DFT results

With r2SCAN+rVV10, we obtain for tetragonal P42/nmc ZrO$_{2}$ co-doped with Ta on 3.12% of cation sites and N on 1.56% of anion sites (fully relaxed, single Zr$_{31}$TaO$_{63}$N SQS) a Ta effective coordination number of 4.5, a mean bond length around Ta of 1.959 angstrom, a Zr effective coordination number of 6.7, a mean bond length around Zr of 2.155 angstrom, an O effective coordination number of 3.3 and a mean bond length around O of 2.150 angstrom.
With PBEsol, we obtain for interstitial O at the asymmetric 33.6° grain boundary (-2 -13 5)/(-3 -3 2) (Σ33) in bcc Mo (site ranked 3 of 90 from the most stable by a learned potential, 0.72 solute atoms per nm²) (remark: not checked against measurements) an E$_{seg}$ relative to the most stable site in bulk Mo (negative if bound) of -2.21 eV.
With r2SCAN+rVV10//rev-vdW-DF2, we obtain for the reaction cyclo[CH(SiH3)CHCHCHCH]* → cyclo[CH(SiH2)CHCHCHCH]* + H* on Si-terminated TiSi(210) (axes b < c < a) (remark: not checked against measurements) a ΔE$_{rxn}$ (species adsorbed separately) of -0.05 eV.
With HSE06-D3(BJ)//r2SCAN+rVV10, we obtain for the ligand transfer F* + Al(CH3)3 → CH3* + AlF(CH3)2, which hands CH3 to the added Al atom (originally bonded to 5 F) on α-AlF$_{3}$(01$\bar{1}$2) plus one AlF$_{3}$ unit (in-plane supercell area: 1.92 nm2) (remark: r2SCAN+rVV10 missed its lab check on barriers; a higher saddle may lie on the way; much of the barrier may be the way back from a partly reacted state; the barrier may be largely the molecule's release from another site) an activation energy from the adsorbed state of 1.49 eV, a transition-state energy relative to the separated reactants of -0.35 eV, a reverse barrier from the adsorbed products of 1.99 eV and an overall activation energy with desorption included, taken as the largest climb from any state to a later one of 2.01 eV.
With transition-state theory on r2SCAN+rVV10, we obtain for the reaction Si-CH3 + HBr → Si-Br + CH4 of one molecule with one Si-CH3 bond in amorphous hydrogenated silicon carbonitride (a-SiCN:H) containing 39 at.% hydrogen (Si$_{36}$N$_{22}$C$_{28}$H$_{54}$ model) (one representative reaction site, r(Si–C) = 1.87 Å, first shell of attacked Si: 1 H + 3 C, of leaving C: 3 H + 1 Si, at 105°, 113° and 114° from the C–Si bond) (remark: not checked against measurements; the glass is a bond-switching model; a higher saddle may lie on the way; no tunnelling or back reaction) a log₁₀(k$_{0}$/s⁻¹) at 900 °C, with the zero-point term absorbed into the prefactor k$_{0}$ of 12.3.
Calculations on gaseous TaO(NH2)2⁻ (anion of: diamidooxotantalum) with ωB97M-V//ωB97X-D3(BJ) yield a lowest-energy spin multiplicity of 1.
With PBEsol + Boltzmann transport with a constant mean free path, we obtain for V3Zn2N [P4132] (r2SCAN structure) (remark: the same calculation in r2SCAN missed its lab check) a normal Hall coefficient at 295 K (low field, negative for n-type conduction) of -18.1 ×10⁻¹⁰ m³/C.
With r²SCAN, we obtain for wurtzite GaN co-doped with Ca (33.3% of cation sites) and Ta (16.7% of cation sites) (fully relaxed, single Ga$_{24}$Ca$_{16}$Ta$_{8}$N$_{48}$ SQS) (remark: not checked against measurements; functionals disagree widely) a thickness-extensional coupling factor squared, k_t² of 3.9 %.
Calculations on the reaction CH3NH* → CH2NH* + H* on Ni/Si-terminated NiSi(010) (axes b < a < c) with harmonic transition-state theory on rev-vdW-DF2 (remark: this method missed its lab check on barriers; the barrier may be too low, as DFT didn't follow the whole path) yield a log10(k$_{f}$/s⁻¹) at 200 °C of 5.8, a log10(k$_{f}$/s⁻¹) at 300 °C of 7.0, a log10(k$_{f}$/s⁻¹) at 400 °C of 7.9 and a log10(k$_{rev}$/s⁻¹) at 300 °C, per site at unit coverages of 4.0.
With transition-state theory on rev-vdW-DF2//r2SCAN+rVV10, we obtain for the reaction [C5H7O2]* + Ru(tmm)(CO)3 → [C5H7O2]Ru(tmm)(CO)2* + CO (Ru(tmm)(CO)3 = tricarbonyl(trimethylenemethane)ruthenium) at a full inhibitor layer of acetylacetone (enol) (bound by Hacac → C5H7O2* + ½ H2; 2.7 per nm²) on bare Cu(111) surface (10 Pa gas pressure, 1.48 nm² cell) (remark: not checked against measurements; from a constrained structure, not a true saddle; the final products' energy is unknown; with estimated vibrations) a log10(r$_{net}$ / s⁻¹) per site at 150 °C, competing reactions neglected of -21.7, a log10(r$_{net}$ / s⁻¹) per site at 250 °C, competing reactions neglected of -17.6 and a log10(r$_{net}$ / s⁻¹) per site at 350 °C, competing reactions neglected of -14.8.
Calculations on an O atom (neighbours Zn at 2.01 Å (which has 4 O), Zn at 2.03 Å (4 O), In at 2.14 Å (5 O), In at 2.31 Å (4 O); 2.43 Å from the defect) at an O vacancy (charge 0; the missing O was bonded to 3 In and 1 Ga; nearest metals Ga at 1.6 Å, In at 1.9 Å, In at 2.4 Å, In at 2.4 Å and Ga at 3.5 Å) in amorphous In-Ga-Zn oxide (In:Ga:Zn = 2:1:2) (1 eV broadening, energy scale calibrated to ZnO's measured peak) with LAK with a full core hole on r2SCAN geometries (remark: such values missed their lab check; a learned potential made the glass) yield an O K-edge XANES onset energy at σ = 0.25 Mb of 531.29 eV, an O K-edge absorption centroid position in the 528–548 eV window of 538.32 eV, a location of the 1st of 4 maxima in the O K-edge absorption cross-section of 532.5 eV, an O K-edge absorption peak energy (2nd of 4 peaks) of 534.8 eV, a hν at O K-edge XAS peak 3 of 4 of 536.9 eV and an oxygen K-edge absorption peak energy (4th of 4 peaks) of 540.7 eV.
Calculations on the conversion of CH$_{3}$C(O)OOH and SiH$_{2}$(OH)(SiH$_{2}$F) to CH$_{3}$COOH and SiH$_{2}$(OH)(OSiH$_{2}$F) in an aqueous medium (solutes in molecular (undissociated) form, 1 M in pure water, implicit solvation only) with ωB97M-V/C-PCM//B3LYP-D4 (remark: checked against only a few measurements) yield a ΔG$_{rxn}$ at 25 °C of -574.2 kJ mol⁻¹.
Calculations on a full inhibitor layer of butylphosphonic acid (bound by BuPO3H2 + OH* → PC4H10O3* + H2O) on hydroxylated monoclinic ZrO$_{2}$($\bar{1}$11) with 4.5 bridging OH nm⁻² (A = 1.33 nm², θ = 4.5 molecules nm⁻²) with optB88-vdW//r2SCAN+rVV10 (remark: r2SCAN+rVV10 missed its lab check on layers' densities and losses) yield a mean per-molecule reaction energy (ΔE) of -1.78 eV and a reaction energy of re-inserting the least stable molecule into the layer of -1.59 eV.
Calculations on a Ga atom (bonded to 5 O; 3.42 Å from the defect) at an O vacancy (charge 0; the missing O was bonded to 1 In, 1 Ga and 2 Zn; nearest metals Zn at 1.7 Å, Ga at 1.8 Å, Zn at 2.3 Å, In at 2.4 Å and Zn at 2.9 Å) in InGaZnO$_{4}$ (amorphous, quench rate = 3 K/ps) with HSE06 on r2SCAN geometries (remark: such values missed their lab check; a learned potential made the glass) yield a ⁷¹Ga quadrupole coupling constant (C_Q) of -5.6 MHz.
Calculations on an O atom (bonded to 1 Ga and 2 Zn; 3.00 Å from the defect) at an O vacancy (charge 0; the missing O was bonded to 2 Ga and 1 Zn; nearest metals Ga at 1.5 Å, Ga at 1.6 Å, Zn at 2.0 Å, Zn at 2.7 Å and Zn at 3.6 Å) in amorphous gallium zinc oxide with an atomic Ga:Zn ratio of 1:2 with HSE06 on r2SCAN geometries (remark: such values missed their lab check; a learned potential made the glass) yield an electric quadrupole coupling constant C_Q of the O-17 nucleus of 5.28 MHz.
Calculations on a Ga atom (neighbours O at 1.82, 1.82, 1.86 and 1.88 Å; nearest metal Ga at 2.99 Å; 4.59 Å from the defect) at an O vacancy (charge +1; the missing O was bonded to 1 In, 1 Ga and 1 Zn; nearest metals Ga at 1.6 Å, In at 2.0 Å, Zn at 2.4 Å, Zn at 3.2 Å and Zn at 3.3 Å) in amorphous indium gallium zinc oxide with an atomic ratio of In:Ga:Zn = 1:1:2 with HSE06 on r2SCAN geometries (remark: not checked against measurements; a learned potential made the glass; this method's Ga and In couplings were 30 to 70% too small in two measured radicals; the isotropic part lacks core polarization; this form is never the stable one in HSE06) yield an isotropic ⁶⁹Ga hyperfine interaction A$_{iso}$ of 24.2 MHz, a ⁶⁹Ga hyperfine tensor principal component with the smallest absolute value of 22.9 MHz, an intermediate-magnitude principal component of the gallium-69 hyperfine interaction of 23.6 MHz and a ⁶⁹Ga hyperfine coupling A$_{zz}$ (largest-magnitude principal value) of 26.2 MHz.